Q: What does r²SCAN+D3(BJ)-ATM give for Sc<sub>2</sub>H<sub>3</sub>P<sub>3</sub>O<sub>9</sub> [P6<sub>3</sub>/m] (+3.6% biaxial strain parallel to (0001))?
A: The calculated band gap is 5.27 eV.